Computed values

HSE06 run on alpha-aluminium oxide, Ti interstitial (Tiᵢ), each chemical potential set to the energy per atom of the pure element (remark: a lower state may be missing; a hybrid suits this metal reservoir poorly; not checked against measurements) finished: defect formation energy at the valence band maximum (q = +2) = -3.49 eV, defect formation energy at the valence band maximum (q = +1) = 2.15 eV, defect formation energy at the valence band maximum (q = 0) = 9.16 eV
r²SCAN with HSE06 band edges run on rhombohedral yttrium oxyfluoride (#166), Zr replacing Y (Zr_Y), dopant-favourable growth limit, (Δμ_Zr, Δμ_Y) = (-0.39, -1.76) eV with respect to the elements (remark: not checked against measurements) finished: defect formation energy at the valence band maximum (q = +1) = -4.14 eV, defect formation energy at the valence band maximum (q = 0) = 1.38 eV, defect formation energy at the valence band maximum (q = -1) = 7.29 eV, defect formation energy at the valence band maximum (q = -2) = 13.60 eV, defect formation energy at the valence band maximum (q = -3) = 20.05 eV, formation energy for EF in the middle of the band gap = -0.82 eV
r²SCAN+rVV10 with HSE06 band edges run on AlSb (aluminum antimonide), Cu interstitial (Cuᵢ), dopant-favourable growth limit, μ_Cu − μ_Cu(elemental) = -0.11 eV (remark: a lower state may be missing; the guest may have taken a host atom's site; not checked against measurements) finished: defect formation energy at the valence band maximum (q = -1) = 3.17 eV
r²SCAN with HSE06 band edges run on B20 ruthenium monosilicide, H interstitial (Hᵢ), dopant-favourable growth limit, μ_H − μ_H(elemental) = -0.71 eV (remark: an unsure finite-size correction; not checked against measurements) finished: defect formation energy at the valence band maximum (q = +1) = 1.08 eV, formation energy for EF in the middle of the band gap = 1.45 eV